Calculated properties

Task: estimate the ωB97M-V//ωB97X-D3(BJ) result for gaseous CF3O (name: trifluoromethoxy radical).
Answer: O 2p character of the orbital vacated on vertical ionization 83 %, F 2p character of the orbital vacated on vertical ionization 16 % and root-mean-square orbital radius r_rms of the electron removed by vertical ionization 1.1 angstrom

Q: What does ωB97M-V/SMD//B3LYP-D4 give for hydrolytic cleavage of the germanium–silicon bond of the SiGe model compound Ge(OH)3-SiH3 by H2O in an aqueous medium (associative route in pure H₂O, 3 explicit waters in addition to the reactants) (remark: this method missed its lab check; ωB97M-V's barriers for Ge and SiGe are far above those from measured etch rates)?
A: The in vacuo electronic energy contribution to the free energy of activation at 25 °C is 140.4 kJ mol⁻¹, the continuum solvation correction ΔΔG_solv to the free-energy barrier at 25 °C is -14.9 kJ mol⁻¹, the ΔZPVE term in ΔG‡ (25 °C) is 2.0 kJ mol⁻¹, the thermal enthalpy contribution to the Gibbs free energy of activation at 25 °C is -3.3 kJ mol⁻¹ and the entropic contribution (−TΔS‡) to the Gibbs free energy of activation at 25 °C is 47.7 kJ mol⁻¹.

Q: What does transition-state theory on optB88-vdW//r²SCAN+rVV10 give for the reaction Mo(CO)6 → Mo(CO)5* + CO* on bare NiAl(110) (0.92 nm² cell, gas at 10 Pa) (remark: r2SCAN+rVV10 missed its lab check on sticking probabilities)?
A: The Arrhenius E_a of the reaction from the adsorbed state at 250 °C is 0.02 eV, the log10 of the first-order rate constant for reaction of the adsorbed species, in s⁻¹, at 250 °C is 12.5, the log10(k_−1/s⁻¹) for the reverse step at 250 °C is 0.8 and the log10 of the site-normalized forward reaction rate in s⁻¹ at 250 °C, treating the reaction as irreversible is 0.8.

Q: What does r²SCAN+rVV10//rev-vdW-DF2 give for splitting of CHCCHCHCC* into co-products CCHCHCC* and CH* on the (10-11) face of ruthenium (remark: the same calculation in rev-vdW-DF2 missed its lab check)?
A: The activation energy (E_a) relative to the adsorbed reactant state is 1.02 eV.

Task: estimate the ωB97X-D3(BJ) result for the gas-phase oxidative addition WCp2 + CH3OH → WH(CH3O)Cp2.
Answer: ΔS‡(298 K, 1 bar) from separated reactants on the triplet surface -161.2 J/(mol K) and zero-point component of ΔH‡ for the S = 1 pathway vs. separated reactants -6.7 kJ mol⁻¹

Q: What does scalar-relativistic ωB97M-V give for a pair of neutral N and Co atoms in vacuum (lowest electronic state found, relative to the separated-atom limit) (remark: not checked against measurements)?
A: The potential energy of interaction with the atoms 0.9 Å apart is 30.11 eV, the potential energy of interaction with the atoms 1 Å apart is 16.01 eV, the potential energy of interaction with the atoms 1.1 Å apart is 7.718 eV, the potential energy of interaction with the atoms 1.2 Å apart is 2.915 eV, the potential energy of interaction with the atoms 1.3 Å apart is 0.337 eV and the potential energy of interaction with the atoms 1.4 Å apart is -1.002 eV.

Task: estimate the RPBE ΔSCF on r²SCAN+rVV10 geometries result for a Ru atom (bonded to 6 C, and to 2 O and Mo of the surface) of intact adsorbed (benzene)(1,3-cyclohexadiene)ruthenium on Mo(110)-(2×1)-O (θ = 1/2, 3-fold hollow sites) (adsorbate coverage of 0.89 per nm²) (remark: its lab check passed, but had no case like this; partly dissociated, with a bond stretched by over 18%; its calibration, in a metal, may not carry over; at best metastable, as a reacted form is lower; less sure for a transition metal in a compound).
Answer: Ru 3d5/2 core-electron binding energy (CEBE) from E_F on a scale anchored to one measured line 279.83 eV

Q: What does transition-state theory on optB88-vdW//r²SCAN+rVV10 give for the reaction O-H* + Ru(EtCp)2 → O-Ru(EtCp)* + EtCpH (Ru(EtCp)2 = bis(ethylcyclopentadienyl)ruthenium) at a full inhibitor layer of aniline (bound by aniline + OH* → C6H6N* + H2O; 2.7 per nm²), less one molecule per cell, on OH-terminated amorphous TiO2 (4.1 OH nm⁻²) (lateral cell area 1.46 nm², under 10 Pa of gas) (remark: not checked against measurements; an unconfirmed saddle; one patch of a glass that a learned potential made; with estimated vibrations)?
A: The Arrhenius E_a of the reaction from the adsorbed state at 250 °C is 1.69 eV, the log10 of the first-order rate constant for reaction of the adsorbed species, in s⁻¹, at 250 °C is -2.2, the log10(k_−1/s⁻¹) for the reverse step at 250 °C is 3.8 and the log10 of the reactive sticking coefficient at 250 °C is -8.1.

Q: What does LC-ωPBE-D3(BJ)/SMD//B3LYP-D4 give for the aqueous cleavage of the Si-N bond of Si(NH2)3-NHSi(CH3)3 (a cluster model of SiCN) by OH⁻ (3 further explicit waters, etchant at 1 mol/L, associative path) (remark: this method missed its lab check; in ωB97M-V/SMD it lies below a neighboring minimum, so is no barrier from that side)?
A: The G_rel of the 3rd TS (Si-N bond-breaking step, T = 25 °C, zero at isolated reactants) is 53.6 kJ mol⁻¹.

Q: What does LAK + Landauer transport give for the Σ21 (111) twist grain boundary in fluorite CoSi2 (remark: the same calculation in r2SCAN missed its lab check on pure metals' clean boundaries)?
A: The ASR (area-specific resistance) is 1.96 fΩ m², the electron reflection coefficient R (mean) is 61.7 % and the Landauer conductance divided by cross-sectional area is 0.3139 ×10¹⁵ S/m².

Task: estimate the HSE06 on r²SCAN geometries result for a Ga atom (bonded to 4 O; 3.19 Å from the defect) at interstitial H (charge -1; as H on metal; nearest metals In at 1.9 Å, In at 1.9 Å, Ga at 3.2 Å, Ga at 3.2 Å and Zn at 3.3 Å) in amorphous InGaZnO4 of low density (4.75 g/cm³) (remark: such values missed their lab check; a learned potential made the glass; usually not the lowest form at this charge; includes a lasting rearrangement of the glass).
Answer: nuclear quadrupole coupling constant C_Q of ⁷¹Ga 16.9 MHz

Task: estimate the a collision-limit estimate on ωB97M-V//PBE0-D3(BJ) result for the gas-phase reaction TiF4(SMe2) → TiF4 + Me2S (remark: not checked against measurements).
Answer: maximum possible log10 k∞ at 200 °C, k∞ in s⁻¹ 11.9 and maximum possible log10 k∞ at 300 °C, k∞ in s⁻¹ 12.9

Q: What does r²SCAN-D4//PBE0-D3(BJ) give for the gas-phase reaction In(MeCp)3 → In(MeCp)2 + MeCp (remark: not checked against measurements; a species has a lower, rearranged form)?
A: The bond dissociation energy at 298 K (as an enthalpy) is 178.8 kJ mol⁻¹.

Q: What does scalar-relativistic r²SCAN give for an isolated pair of neutral Ne and Ni atoms (lowest electronic state found, spin-unrestricted)?
A: The ⟨S**2⟩ at r = 1 Å is 0.00, the ⟨S**2⟩ at r = 1.1 Å is 0.00, the ⟨S**2⟩ at r = 1.2 Å is 0.00, the ⟨S**2⟩ at r = 1.3 Å is 0.00, the ⟨S**2⟩ at r = 1.4 Å is 0.15 and the ⟨S**2⟩ at r = 1.5 Å is 0.46.

Q: What does r²SCAN+rVV10 give for an M-phase (P21/c) ZrO2 (010) film with 3 layers of metal ions and vacuum on both sides (without adsorbed species) (remark: not checked against measurements; it may have no barrier to the lower form; only metastable)?
A: The mean cation q_Bader (cation layer 1 from the surface, two-face average) is 2.58 e and the mean cation q_Bader (cation layer 2 from the surface, two-face average) is 2.66 e.

Q: What does r²SCAN+rVV10 give for HCl on an initially clean (100) surface of Si0.5Ge0.5 with tilted (buckled) dimers in a p(2×2) arrangement (0.82 intact molecules per nm²) (remark: this method missed its lab check; one random arrangement of the alloy; at best metastable, as a reacted form is lower in r2SCAN+rVV10)?
A: The adsorption energy E_ads (negative = exothermic) is -0.39 eV.

Task: estimate the r²SCAN-D4//ωB97X-D3(BJ) result for the ligand-exchange reaction Ir(acac)(CO)2 + SiH2Cl2 → IrCl(CO)2 + SiH2ClOC(CH3)(CHC(CH3)(O)) in the gas phase (acac: acetylacetonate) (remark: not checked against measurements).
Answer: relative enthalpy ΔH of the singlet TS in step 2 of 2 at 298 K (separated reactants as zero) 88.1 kJ mol⁻¹

Q: What does scalar-relativistic r²SCAN give for a pair of neutral Li and Lu atoms in vacuum (lowest-energy electronic solution found)?
A: The HOMO energy at 0.125 Å is -3.96 eV, the HOMO energy at 0.15 Å is -4.73 eV, the HOMO energy at 0.2 Å is -4.29 eV, the HOMO energy at 0.25 Å is -4.02 eV, the HOMO energy at 0.3 Å is -3.76 eV and the HOMO energy at 0.35 Å is -3.45 eV.

Q: What does PBEsol on rescaled r²SCAN geometries (VASP) give for Ge substituting for Sc at the (111) coherent twin boundary in scandium trialuminide (Al3Sc) (Pm-3m, #221) (mirror twin, relative to the corresponding bulk site) (remark: not checked against measurements; the reference site may not be converged)?
A: The relative energy of the site adjacent to 12 aluminum atoms at a distance of 0.0 Å from the middle of the fault is -0.145 eV and the relative energy of the site adjacent to 12 aluminum atoms at a distance of 2.3 Å from the middle of the fault is -0.162 eV.

Q: What does GGA-PBEsol give for polar orthorhombic (Pca21) HfO2 with Si on 6.25% of the cation sites ((111) film at -1% biaxial strain, one quasi-random Hf30Si2O64 cell, uniform polarization reversal with oxygen crossing the cation planes, through Pbcm) (remark: the same calculation in r2SCAN+rVV10 missed its lab check; real films switch at far lower fields)?
A: The homogeneous-switching coercive field from the path's steepest slope, forward is 20.7 MV/cm and the backward intrinsic coercive field (maximum-slope estimate from the switching path) is 22.5 MV/cm.

Q: What does r²SCAN give for N at the Mo/TaN coincidence phase boundary, (110) plane of Mo against the Ta-terminated (0001) plane of WC-type TaN (lowest-energy interstitial position, area per solute 1.05 nm², commensurate at 15:14 surface cells, twist angle of 0.4°, in-plane strains of 1.4% and -0.7% in TaN) (remark: not checked against measurements; an idealized interface, with no sites tried inside the TaN)?
A: The solute binding energy relative to an interstitial site in bulk Mo, negative if bound is -2.42 eV.

Q: What does transition-state theory with Eckart tunneling on PW6B95-D3(BJ)//ωB97X-D3(BJ) give for the gas-phase silylation AlF3 + SiHCl3 → Al(SiCl3)F2 + HF (remark: not checked against measurements)?
A: The log10(k_∞/cm³ molecule⁻¹ s⁻¹) at 100 °C is -36.5, the log10(k_∞/cm³ molecule⁻¹ s⁻¹) at 200 °C is -31.8, the log10(k_∞/cm³ molecule⁻¹ s⁻¹) at 300 °C is -28.6 and the log10(k_∞/cm³ molecule⁻¹ s⁻¹) at 400 °C is -26.4.

Q: What does r²SCAN + SOC + Boltzmann transport with a constant relaxation time give for Li2AgIn (F-43m, #216) (geometry optimized at the r²SCAN level) (remark: the same calculation in r2SCAN missed its lab check on Hall coefficients for a constant mean free path)?
A: The ordinary low-field Hall coefficient R_H at 295 K (negative for electrons) is 1.02 ×10⁻¹⁰ m³/C.

Q: What does GGA-PBEsol give for the B step (close-packed, with a triangular microfacet) on the N-ended (111) surface of TiN (Fm-3m) (unreconstructed, one layer high, from the vicinal (553) surface with terraces 11.2 Å wide, second lowest-energy edge termination in PBEsol at midway chemical potentials, whose least coordinated atom is N with 2 neighbours, with 0.33 more N atoms per period than the crystal and its terraces would have, mean over the N atoms with 3 neighbours within 2.53 Å)?
A: The displacement Δz from the ideal bulk site along the outward normal of the vicinal surface is -0.19 angstrom and the mean bond-length relaxation (d − d_bulk)/d_bulk is -9.4 %.

Task: estimate the HSE result for a Cr substitutional on Al (Cr_Al) in GaAl7N8 (Cm, #8) (chemically ordered alloy, 4b site, 4 N neighbors, mean bond length 1.89 Å) (remark: a charge may not be stable; this method missed its lab check).
Answer: upper limit of the stable charge-state range 2 e and lowest stable defect charge state -2 e

Q: What does r²SCAN-D4//ωB97X-D3(BJ) give for the gas-phase dissociative ionization e⁻ + MoO2Me → MoO2 + CH3⁺ + 2 e⁻ (remark: not checked against measurements)?
A: The thermochemical threshold at 0 K is 13.05 eV.

Q: What does ωB97M-V//ωB97X-D3(BJ) give for the gas-phase electron-impact dissociative ionization Si(SiH3)Cl2 + e⁻ → Cl⁺ + Si(SiH3)Cl + 2e⁻ (remark: not checked against measurements)?
A: The thermochemical threshold at 0 K is 16.46 eV.

Task: estimate the transition-state theory on PBE0-D3(BJ) result for the gas-phase reaction Rh(iPr-amd)3 + H2 → RhH(iPr-amd)2 + HiPr-amd (iPr-amd: N,N'-diisopropylacetamidinato) (remark: not checked against measurements; oxidative addition wasn't searched).
Answer: log10(k_obs/s⁻¹) under pseudo-first-order conditions, 100 Pa co-reactant, 200 °C -9.8, log10(k_obs/s⁻¹) under pseudo-first-order conditions, 100 Pa co-reactant, 300 °C -7.3 and log10(k_obs/s⁻¹) under pseudo-first-order conditions, 100 Pa co-reactant, 400 °C -5.6

Q: What does ωB97M-V/SMD//B3LYP-D4 give for the transition state in the aqueous cleavage of the As-O bond of As(OH)2-OAs(OH)2 (a cluster model of the native oxide of a III-V compound of As) by H2O2 (keeping its O-O bond) (3 further explicit waters, etchant at 1 mol/L, direct path with no adduct; at this point: As-O forms, As-O breaks and H transfer)?
A: The As-O Wiberg bond order (bond to the leaving group) is 0.08, the IAO charge on the central As atom is 1.34 e, the q_IAO(leaving O) is -0.83 e and the As-O WBO (bond being formed) is 0.41.

Q: What does rev-vdW-DF2 give for the Langmuir–Hinshelwood step cyclo[CH(O)CH2CH2CHCHCH2CH2CH](a) + O(a) → cyclo[CCH2CH2CHCH(O)CH2CH2CH](a) + OH(a) over Ir(211) (remark: a lower path, on which other bonds change too, may exist)?
A: The carbon-hydrogen distance in the activated complex (bond being broken) is 1.38 angstrom, the H-O bond length in the transition state (forming bond) is 1.22 angstrom, the transition-state imaginary-mode wavenumber with immobile slab atoms, sign dropped is 1416 cm^-1, the net atomic Bader charges summed over the adsorbate in the transition state is -0.91 e and the E_ZPE(TS) − E_ZPE(IS) is -0.16 eV.

Task: estimate the r²SCAN+rVV10//rev-vdW-DF2 result for Al(C2H5)F* → Al(C2H5)* + F* on the Al-terminated Al3Ta(110) surface (remark: this method puts whole depositions too far uphill).
Answer: energy change of the surface reaction, each species adsorbed on its own 0.75 eV

Q: What does r²SCAN+rVV10 give for the band of the symmetric Si-C stretch of CH3 bonded to Si (one mode per cell) at the reacting site after the step O-H* + SiMe3(NMe2) → O-SiMe3* + HNMe2 on bixbyite In2O3(111) hydroxylated to 3.4 bridging OH groups per nm² (cell area 1.8 nm²) (remark: noisy force constants; the product may have lower forms)?
A: The longitudinal interatomic force constant (Cartesian IFC) of the bond is 14.3 eV/Å².